HSE06 ΔSCF on r2SCAN geometries gives an O atom (neighbours Ga at 1.87 Å (which has 4 O), Ga at 1.90 Å (4 O), Ga at 2.03 Å (4 O); 2.38 Å from the defect) at an O vacancy (charge 0; the missing O was bonded to 1 In and 2 Ga; nearest metals Ga at 1.4 Å, In at 1.7 Å, Ga at 2.6 Å, Ga at 3.5 Å and Ga at 3.5 Å) in amorphous In-Ga oxide (In:Ga = 1:5) (remark: not checked against measurements; a learned potential made the glass; includes a lasting rearrangement of the glass) an O 1s chemical shift in binding energy, referenced to the average of all O sites in the defect-free film of -0.15 eV.
RPBE//rev-vdW-DF2 gives the reaction Co(acac)3* → Co(CH3C(O)CHC(CH2)O)(acac)2* + H* on Co/Si-terminated CoSi(100) precovered with 3.8 I per nm² (1.56 nm² cell, acac: acetylacetonate) (remark: the search may have missed a lower arrangement of the layer; any barrier to entering the layer is left out) an apparent activation energy relative to the gas-phase reactant of 3.75 eV.
DFT-HSE06 gives O-deficient site (V_O) with added S close to the a-Al2O3/a-InGaZnO4 interface (0.6 angstroms inside the Al2O3 (amorphous) from interface 1) (remark: one site in one model; shallow levels aren't counted; the passivant doesn't stay bonded at the defect; includes a wider rearrangement of the stack; a more oxidized form may be more stable; its depth differs with its charge) a stable defect charge at EF − EV = 0, with EV that of a-InGaZnO4 of 6 e.
ωB97M-V//ωB97X-D3(BJ) predicts that the gas-phase ligand exchange Ir(acac)(cod) + AlI3 → Ir(cod)I + Al(acac)I2 (acac: acetylacetonate, cod: 1,5-cyclooctadiene) (remark: not checked against measurements) has a 298 K enthalpy of the transition structure for elementary step 2 of 2 on the singlet PES relative to infinitely separated reactants of -128.1 kJ/mol.
LAK on r2SCAN geometries gives the nearest metal to an H on metal at interstitial H (charge -1) in amorphous In-Zn-O with In:Zn = 5:1 (remark: such values missed their lab check, which had only other elements; a learned potential made the glass; some sites aren't minima in HSE06; some sites include a lasting rearrangement of the glass; most sites probably have a lower form) a ¹¹⁵In NMR quadrupolar coupling magnitude abs(C_Q), averaged over 25 In sites of 233 MHz, an unsigned quadrupolar coupling C_Q of the ¹¹⁵In nucleus, lowest value among 25 sites where the species is In of 78 MHz, a ¹¹⁵In nuclear quadrupole coupling constant C_Q (absolute value, maximum over 25 indium sites) of 470 MHz, a variability (1 SD) in the magnitude of the ¹¹⁵In QCC (C_Q) across 25 In-occupied sites of 90 MHz, a magnitude of the ¹¹⁵In quadrupole coupling constant C_Q (e²qQ/h), mean of 6 sites bonded to 4 O and 1 H of 220 MHz and a magnitude of the ¹¹⁵In quadrupole coupling constant C_Q (e²qQ/h), mean of 18 sites bonded to 5 O and 1 H of 224 MHz.
r2SCAN+rVV10 predicts that the band of the torsion of OH bonded to Si (mixed with the Si-O stretch of OH bonded to Hf and Si; one mode per cell) at the reacting site after the step O-HfCl2(OH)* + H2O → O-HfCl(OH)2* + HCl (earlier: HfCl4 binds at O-H and loses Cl as HCl, then H2O replaces the grafted group's Cl with OH, releasing HCl) on α-cristobalite SiO2(101) with 4.9 single silanols per nm² (1.6 nm² cell) (remark: such values missed their lab check in r2SCAN+rVV10; the product may have lower forms) has a wave number (harmonic) of 859 1/cm.
B2GP-PLYP-D3(BJ)//ωB97X-D3(BJ) predicts that gaseous SbMe2(NHtBu) (name: (tert-butylamido)dimethylantimony) (remark: not checked against measurements) has a VIE of 8.19 eV and an adiabatic IE of 7.35 eV.
r2SCAN on r2SCAN+rVV10 geometries gives a surface O atom (bonded to Zn, and to Sn of the adsorbate; 0.7 Å above the adsorbate-free surface's top heavy atom) beside the adsorbed product of the step O-SnMe(NMe2)2* + H2O → O-SnMe(NMe2)(OH)* + HNMe2 (earlier: SnMe(NMe2)3 binds at O-H and loses NMe2 as HNMe2) on hydroxyl-terminated wurtzite ZnO(0001) with bridging OH at a surface density of 5.6 nm⁻² (surface coverage 0.92 nm⁻²) (remark: the slab has an unscreened polarization field; the product may have lower forms) an O Bader charge (ground state) of -1.25 e and a Bader charge of O with the core hole (hole charge included) of -0.77 e.
TASK predicts that interstitial H near the Ge(111)/GeO2 interface (host a-GeO2, depth from interface 1: 2.2 Å, bonded neighbors: 1 O at q = +1, 1 O at q = -1) (remark: one site in one model; a metastable level in HSE06; includes a wider rearrangement of the stack; the H stays a proton, with its electrons on the stack's own atoms; the same calculation in HSE06 missed its lab check) has a Fermi energy relative to the Ge VBM at which charge states 0 and -1 are equally stable of 0.43 eV.
PBEsol (partly with r2SCAN force constants) + T-matrix and Boltzmann transport gives interstitial N in 4H-silicon carbide in P63mc, no. 186 (4H host, orientation-averaged, 1×10²⁰ defects per cm³ in charge state -1, scattering by free electrons and holes omitted) (remark: the same calculation in r2SCAN missed its lab check on dopants that give free carriers; the defect's scattering is probably a little low; from a small supercell, whose images affect the defect strongly) a LTC at 300 K with the defect modelled as massless and altering only the interatomic force constants of 166 W/(m K).
TASK on r2SCAN+rVV10 geometries predicts that P3̅m1 HfS2 with V at 1.7×10²¹ cm⁻³ on 11.1% of Hf sites (ordered uncharged dopants in a bulk layered crystal, r2SCAN+rVV10-optimized lattice of the undoped material, spin-orbit effects ignored) (remark: not checked against measurements) has a calculated average energy above EV of the second-lowest majority-spin defect band in the gap of 0.61 eV, a calculated lower band edge of the next-to-lowest majority-spin impurity band in the gap, above EV of 0.53 eV, a calculated top of the second-lowest majority-spin impurity band in the gap above the valence band edge of 0.63 eV, a filling of the second-lowest majority-spin impurity band in the gap of 0.0 %, a V site projection of the second-lowest spin-majority in-gap defect band of 81 % and a 2nd-lowest majority-spin in-gap IB weight on V's neighbors of 10 %.
DFT-r2SCAN gives Hf segregant at the N-terminated Cu(111)/WC-type TaN(0001) coincidence interface (one impurity atom per 0.66 nm², near-coincidence match of 4:3 surface cells, in-plane rotation 30°, misfit accommodated by straining TaN -0.6% and -0.6%) (remark: not checked against measurements; an idealized interface, with no sites tried inside the TaN; may depend strongly on the coverage; the two sides sheared, so it depends on the coverage; the fracture surfaces are metastable) a solute segregation energy to the free Cu fracture surface relative to a substitutional site in bulk Cu (negative if bound) of -0.10 eV.
r2SCAN ΔSCF on r2SCAN+rVV10 geometries predicts that a Cl atom (bonded to Si, and to Ti of the surface; one of 2 alike) of intact adsorbed SiH2Cl2 on pristine (101) facet of anatase TiO2 (surface coverage 0.86 nm⁻²) (remark: its lab check passed, but had no case like this; at best metastable, as a reacted form is lower) has a Cl 2p3/2 binding energy (referenced to the vacuum level of the adsorbate-free surface, calibrated to one measured line) of 206.03 eV.
PBEsol ΔSCF on r2SCAN geometries gives an O atom (bonded to 4 Hf at 2.04 to 2.56 Å; 3.2 Å from the defect's centre; 4.5 Å into the amorphous HfO2 from the electrode's outer plane) at F on O's site (1.8 Å into the amorphous HfO2 from the electrode's outer plane) in a stack of Ti3AlC(001)/a-HfO2/Ti3AlC(001) MIM structure (remark: atoms' shifts narrowly missed their lab check; one small model of the interface; the stack's own moments are left out) a defect-induced shift in the O 1s binding energy of the same atom of 0.15 eV, an initial-state term of ΔEB(O 1s) relative to the same atom in the defect-free model of 0.21 eV and a core-hole screening contribution to the O 1s shift with respect to the same atom in the absence of the defect of -0.06 eV.
HSE06 on r2SCAN geometries gives an O atom (neighbours In at 2.11 Å (which has 5 O), In at 2.23 Å (5 O), In at 2.25 Å (6 O), In at 2.30 Å (6 O); 3.38 Å from the defect) at an O vacancy holding one H (charge +1; as H on metal; the missing O was bonded to 4 In; nearest metals In at 2.2 Å, In at 2.3 Å, In at 2.3 Å, In at 2.4 Å and In at 3.6 Å) in amorphous In-Ga oxide (In:Ga = 3:1) (remark: such values missed their lab check; a learned potential made the glass) a ¹⁷O quadrupolar coupling constant C_Q of -2.17 MHz and an electric field gradient asymmetry parameter of 0.56.
HSE06 on r2SCAN geometries predicts that an O atom (neighbours Zn at 1.91 Å (which has 4 O), Zn at 1.93 Å (4 O), In at 2.15 Å (4 O); 3.33 Å from the defect) at an O vacancy holding one H (charge -1; as H on metal; the missing O was bonded to 3 In and 1 Zn; nearest metals In at 1.6 Å, In at 2.0 Å, Zn at 2.3 Å, In at 2.7 Å and In at 3.6 Å) in amorphous In-Zn-O with In:Zn = 1:3 (remark: such values missed their lab check; a learned potential made the glass; it may ionize in a larger cell; metals trap two of the electrons, and in HSE06 such forms are almost never as stable as charge +1) has a ¹⁷O quadrupolar coupling constant C_Q of 4.88 MHz and an electric field gradient asymmetry parameter of 0.69.
HSE06-D3(BJ)//r2SCAN+rVV10 predicts that the reaction InCl3(CO)* + CO(g) → InCl3(CO)2* at a top In atom (originally bonded to 5 O) on bare bixbyite In2O3(111) (1.78 nm² cell) (remark: not checked against measurements; a state may be metastable) has a reaction energy of the ligand's uptake of -0.36 eV.
r2SCAN+rVV10 predicts that a shorted MIM capacitor with a wurtzite Al0.67Sc0.33N(0001) dielectric and Al(111) electrodes (8 cation planes thick, ordered alloy with zigzag chains of the rarer cation, fcc Al strained to fit the film, abrupt single-domain model, polarized from bottom to top, with one N moved from the film's outermost layer into the electrode at the top interface, one per 55 Å², neutral cell) (remark: not checked against measurements; an electrode reconstructed) has a distance from the removed atom's site to the nearest scandium after ionic relaxation of 2.11 Å, a distance from the removed atom's site to the nearest aluminum after ionic relaxation of 1.96 Å and a distance from the moved N to the nearest Al after relaxation of 1.86 Å.
r2SCAN+rVV10 predicts that polar orthorhombic (Pca21) Hf0.5Zr0.5O2 with Sc on 12.5% of the cation sites and compensating vacancies on 3.12% of the O sites ((001) film at +2% biaxial strain, one quasi-random Hf14Zr14Sc4O62 cell, uniform polarization reversal with oxygen crossing the cation planes, through Pbcm) has an average anion displacement during polarization switching, measured against the cations of 0.807 Å and an effective charge of an anion over its travel of -2.06 e.
ωB97M-V/SMD//B3LYP-D4 predicts that the 2nd TS of In-As scission in InAs wet etching (etchant HF, water solvent, cluster model In(OH)2(H2O)-AsH2) (2 further explicit waters, etchant at 1 mol/L, a path on which the metal first binds the new group; at this point: 2 H transfers) has an In–As(leaving group) Wiberg bond index of 0.77, an IAO charge on the central In atom of 1.44 e and an IAO charge on the leaving As of 0.09 e.
DFT-HSE06 gives N on C's site with added H near the interface of nitrided SiO2 on the polar faces of 4H-SiC (Si-face 4H-SiC(0001)/nitrided SiO2 interface 1, 6.4 Å on the 4H-SiC side) (remark: one site in one model; not checked against measurements) a binding energy (positive if bound) relative to interstitial H 4.9 Å into the 4H-SiC, Fermi level at mid-gap of 4H-SiC of 0.39 eV and a binding energy of H (positive for bound) referenced to the H interstitial 4.9 Å deep in 4H-SiC, EF at the conduction-band minimum of 4H-SiC of 0.82 eV.
r2SCAN+rVV10 gives the reaction Hf(NMe2)4 → Hf(NMe2)3* + NMe2* (dissociative adsorption) on bare rutile SnO2(110) (1.29 nm² supercell) (remark: an electron probably moves on adsorption; charge probably enters the slab's conduction band, so it's sensitive to the k-mesh and method; its electronic state is in doubt; sensitive to the slab's thickness; the saddle covers only a later part of the step; the surface has already gained unpaired spins) a zero-point energy correction to the activation energy from the adsorbed state of -0.02 eV.
DFT-HSE06 gives an Os-on-Ti substitution in antiferrodistortive strontium titanate (total magnetic moment 3 μB for q = +1 and 2 μB for q = 0) (remark: depends on the cell's size; may include a distortion of the host itself) a (+1/0) defect level above the top of the valence band of 2.60 eV and a (+1/0) defect level below the bottom of the conduction band of 0.76 eV.
r2SCAN+rVV10 gives a surface Ta atom (bonded to 5 N, and to Cl of the adsorbate; 0.7 Å below the adsorbate-free surface's top heavy atom; one of 2 alike) beside intact adsorbed MoOCl4 on bare, distorted (100) surface of cubic TaN (surface coverage 0.65 nm⁻²) (remark: the thin slab distorts; the surface is metastable, as it has a lower form; partly dissociated, with a bond stretched by over 18%; at best metastable, as a reacted form is lower) a minimum Ta–N bond length of 2.12 Å, a longest Ta–N bond of 2.27 Å and a length of the Ta-Cl bond to the adsorbed species of 2.45 Å.